formula & space group & method & result \\
\hline
La$_{5}$Pb$_{3}$Sb & P6$_{3}$/mcm & r²SCAN & density of states at the Fermi energy including spin-orbit interaction 0.31 per eV per atom \\
NiPt$_{2}$Zn$_{8}$ & Immm & r²SCAN & density of states at the Fermi energy including spin-orbit interaction 0.25 per eV per atom; cohesive energy including spin-orbit coupling 2.75 eV atom⁻¹ \\
AmMgH4 & Cmc21 & r²SCAN & density of states at the Fermi energy including spin-orbit interaction 0.15 per eV per atom \\
La$_{4}$Ir$_{2}$I$_{3}$ & P$\bar{3}$m1 & r²SCAN+rVV10 & density of states at the Fermi energy including spin-orbit interaction 0.56 per eV per atom \\